PBEsol predicts that cleavage through a sheet of Ru on Co sites in the (0001) plane of Co in P63/mmc (4.78 Ru per nm² or 1 per 4 primitive cells of the plane, neutral cell, cut between atomic planes 1.98 Å apart) (remark: not checked against measurements) has a change in the rigid work of separation per Ru atom (from the pure crystal's) of -0.04 eV, a peak traction (in rigid separation) of 36.0 GPa and a relative change in the peak traction (from the pure crystal's) of -0.8 %.